DFT results

Within r²SCAN, GaInLa2Pd4 [P-3m1, #164] is found to have a nearest neighbours (Pd–Ga) of 2.71 Å, a nearest neighbours (Pd–In) of 2.73 Å and a nearest neighbours (La–Pd) of 2.97 Å.